{"formula": "P diffusion along the (21-31) twin boundary in hcp Ru", "xc": "r²SCAN", "remark": "this method missed its lab check; may depend on the cell's width", "activation energy in the easiest direction minus the bulk's [eV]": -2.17, "activation energy in the easiest direction minus the bulk's, plus the segregation energy [eV]": -4.17}